a parallel bilayer of MoS2 midway between AbA BcB and AbA CaC stacking, at +2% biaxial strain, sites lettered from the bottom, anions in capitals / HSE06-D3(BJ) on r²SCAN+rVV10 geometries (remark: not checked against measurements; sensitive to the layer spacing, which this method didn't relax) / total energy minus that of the AbA BcB stacking sequence 25.80 meV per unit cell
product-side complex on the gas-phase ligand-exchange pathway from TaF$_5$ + Al(CH$_3$)$_3$ to Ta(CH$_3$)F$_4$ + Al(CH$_3$)$_2$F, singlet state / PBE0-D3(BJ)//ωB97X-D3(BJ) (remark: not checked against measurements) / H − H(separated reactants) at 298 K -131.3 kJ mol⁻¹
cubic boron nitride, hydrogen on the nitrogen site / HSE06 / nearest-neighbour H–N distance, charge state -2 1.04 angstrom / H off-site displacement, q = -2 1.94 angstrom
gas-phase reaction HfCl3(OiPr) → HfCl3(OH) + propene / PBE0-D3(BJ) (remark: not checked against measurements) / enthalpy of activation, ΔH‡, at T = 298 K for one step 231.4 kJ mol⁻¹ / ΔS^‡ for one step at 298 K, 1 bar 3 J/(mol K)
gas-phase reaction between TiBr$_4$ and CH$_3$ yielding TiBr$_3$ and CH$_3$Br by abstraction / PW6B95-D3(BJ)//ωB97X-D3(BJ) (remark: the same calculation in ωB97M-V missed its lab check on transition metals' reaction enthalpies) / enthalpy change of the reaction at 298 K 0.4 kJ mol⁻¹
wurtzite gallium(III) nitride, gallium on the nitrogen site, charge 0, spin 1, about C3v symmetry, nucleus: Ga with 4 N at 1.93 to 1.96 Å, 4.98 Å from the atom with the most spin, mean of 6 alike / PBEsol on HSE06 geometries (remark: the isotropic part lacks core polarization) / Fermi contact term for ⁶⁹Ga 31.5 MHz / ⁶⁹Ga anisotropic hyperfine parameter b (A∥ = a + 2b) 2.06 MHz
gas-phase dissociation SiF3(dmae) → SiF2(dmae) + F, dmae: 2-dimethylaminoethoxo / PBE0-D3(BJ)//ωB97X-D3(BJ) (remark: not checked against measurements) / BDE at 0 K 6.56 eV
substitutional Sb on one Al site 5.3 Å below the Al-terminated Al$_3$Ta(110) surface / rev-vdW-DF2 (remark: this method missed its lab check on pure metals) / E$_{form}$(Sb_Al) with respect to SbH$_3$(g) − 3/2 H$_2$(g) and solid Al -0.04 eV
rock-salt yttrium monotelluride, relaxed using the r2SCAN functional / PBEsol (remark: without dispersion, so weakly bound layers or chains may lie too far apart; the lattice has imaginary phonons at 295 K in one or more functionals) / G/A (ballistic) across (001) 0.555 ×10¹⁵ S/m² / G/A (ballistic) across (110) 0.627 ×10¹⁵ S/m² / G/A (ballistic) across (111) 0.658 ×10¹⁵ S/m²
NiAl(110) (clean surface), N atom (in C6H18N3Si; bonded to 2 C and Si) of reacted SiH(NMe2)3 (split into C6H18N3Si (on Al and Ni) and H (on Ni)), 1.08 nm⁻² coverage / r²SCAN ΔSCF on r²SCAN+rVV10 geometries (remark: not checked against measurements; other products may be lower) / initial-state part of the N 1s shift (relative to N bonded to 2 C and Si in gaseous SiH(NMe2)3, after adding the adsorbate-free surface's work function) 1.66 eV
alpha-quartz SiO2 [P3221], Mg on Si's site, charge -1, spin 1/2, about C1 symmetry, nucleus: O with 1 Si at 1.65 Å and 1 Mg at 2.01 Å, with the most spin / r²SCAN on HSE06 geometries (remark: HSE06, which gave the structure, may spread the hole too far; in a test radical the isotropic part was over 25% off the all-electron value) / isotropic hyperfine interaction with the oxygen-17 nucleus -69.3 MHz / ¹⁷O anisotropic HFCC A$_{aniso}$ (A∥ = A$_{iso}$ + 2A_aniso) -93.5 MHz
nitrided SiO$_2$/4H-SiC (polar faces), O atom (bonded to 2 Si at 1.62 to 1.64 Å with an angle of 134°; 6.0 Å into the amorphous SiO2 from the interface at the C face (000-1) of 4H-SiC) in a stack / r²SCAN ΔSCF on HSE06 geometries (remark: atoms' shifts narrowly missed their lab check; one small model of the interface) / O 1s binding energy shift relative to the average inside the amorphous SiO$_2$ 0.12 eV
gas-phase dissociative ionization e⁻ + Mn(allyl)2 → Mn(allyl) + allyl⁺ + 2 e⁻ / PBE0-D3(BJ)//ωB97X-D3(BJ) (remark: not checked against measurements; a ground state's spin is unsure) / thermochemical threshold at 0 K 10.23 eV
InGaZnO4 [P2/m], vacancy of Zn, Ga and Zn ordered in rows, charge +1, spin 1/2, about C1 symmetry / DD-PBE0 on HSE06 geometries (remark: the state is in doubt) / combined contribution of all gallium atoms to the net spin magnetisation 0.00 electrons / combined contribution of all indium atoms to the net spin magnetisation 0.01 electrons / combined contribution of all oxygen atoms to the net spin magnetisation 0.98 electrons / combined contribution of all zinc atoms to the net spin magnetisation 0.01 electrons
gas-phase ion-pair formation e⁻ + InMe(CF3) → InMe⁺ + CF3⁻ + e⁻ / PBE0-D3(BJ)//ωB97X-D3(BJ) (remark: not checked against measurements) / thermochemical threshold at 0 K 6.93 eV
MoO(H$_2$O)(NH$_2$) bound to the (001) face of β-Mo$_2$N terminated by both molybdenum and nitrogen / rev-vdW-DF2 / adsorbate net charge from Bader charge analysis -0.54 e / work function change upon adsorption at one adsorbate per 1.08 nm² -0.78 eV / largest harmonic frequency of the adsorbed species 3687 cm⁻¹
fluorine-doped silicate glass (SiOF) with 7 at% F (Si$_{36}$F$_8$O$_{68}$ supercell), reaction Si-F + HF → Si-F + HF of one molecule with one Si-F bond, at one 1.58 Å bond picked for a low transition state, with the attacked Si bonded to F at 1.58, O at 1.60, O at 1.61 and O at 1.61 Å, and the leaving F to Si at 1.58 Å, the 1st of 2 such / rev-vdW-DF2 on r²SCAN+rVV10 geometries (remark: not checked against measurements; the glass is a bond-switching model) / encounter complex energy relative to the infinitely separated molecule and glass -0.33 eV
surface reaction Al(CH$_3$)$_2$BrCl* + TiBr$_3$* → Ti(CH$_3$)Br$_3$* + Al(CH$_3$)BrCl* on the Al-terminated γ-TiAl(110) surface / r²SCAN+rVV10//rev-vdW-DF2 (remark: the same calculation in rev-vdW-DF2 missed its lab check; the energy of spin polarization is rev-vdW-DF2's; only an estimate, as no saddle converged; the slab's lower magnetic state isn't used; further bonds break past the saddle) / energy barrier measured from the isolated adsorbed reactants 0.77 eV
organosilicate glass (SiCOH) with one methyl group to three Si (modelled as Si30C10O55H30), reaction Si-O + H2 → Si-H + H-O of one molecule with one Si-O bond, at one 1.6 Å bond picked as typical, with the attacked Si bonded to 4 O, and the leaving O to 2 Si at an angle of 164° to the bond / rev-vdW-DF2 on r²SCAN+rVV10 geometries (remark: not checked against measurements; the glass is a bond-switching model) / encounter complex energy relative to the infinitely separated molecule and glass -0.04 eV
body-centred cubic W(110) / H / body-centred cubic W(110) stack with H at 12.3 × 10¹⁴ cm⁻², stack given from the bottom upwards, close-packed rows aligned / r2SCAN (remark: an idealized interface; a lower structure may exist) / Bader net charge per nm² of interface, H -5.3 e/nm²
gaseous CFCl2⁻, singlet, anion of: dichlorofluoromethyl radical / ωB97X-D3(BJ) / harmonic wave number ν̃ of vibration 1 of 6 in order of increasing energy 219 cm⁻¹ / harmonic wave number ν̃ of vibration 2 of 6 in order of increasing energy 280 cm⁻¹ / harmonic wave number ν̃ of vibration 3 of 6 in order of increasing energy 361 cm⁻¹ / harmonic wave number ν̃ of vibration 4 of 6 in order of increasing energy 531 cm⁻¹ / harmonic wave number ν̃ of vibration 5 of 6 in order of increasing energy 573 cm⁻¹ / harmonic wave number ν̃ of vibration 6 of 6 in order of increasing energy 948 cm⁻¹
nickel monosilicide [Pnma], vacancy-assisted cobalt migration, at a Si lattice site with a paired Si vacancy, cell axes ordered b < a < c / optB86b-vdW on r²SCAN geometries (remark: not checked against measurements; an upper bound; activation energies built on it missed their lab check) / migration energy along [010] 0.67 eV / upper limit on the migration energy for diffusion in all three dimensions 1.49 eV / highest transition-state energy among the impurity hops, referenced to the ground-state impurity–vacancy complex 0.42 eV
α-aluminium oxide [R-3c], strontium on the aluminum site, q = -1, Sr displaced from the lattice site after relaxation / PBEsol / distance r(Sr–O) to the 3 nearest O atoms adjacent to Sr or to its site before relaxation 2.13 angstrom / longitudinal force constant between Sr and each of the 3 nearest O atoms neighboring it or its starting site 13.8 eV/Å² / Sr–O distance (4th to 6th nearest O among the neighbors of Sr and of its initial site) 2.45 angstrom / Sr–O stretching force constant for the 4th to 6th nearest O among the neighbors of Sr and of its initial site 2.7 eV/Å²
monoclinic hafnium dioxide [P2$_1$/c], iridium on the hafnium site, overall spin moment 1 μB when the defect charge is -4, 0 μB when it is -5, metastable arrangement when it is -4 / r2SCAN (remark: it has rearranged away from the named sites; one charge is never the lowest (negative U); this method missed its lab check) / transition level ε(4-/5-) measured from the VBM 3.70 eV / transition level ε(4-/5-) measured down from the CBM 0.89 eV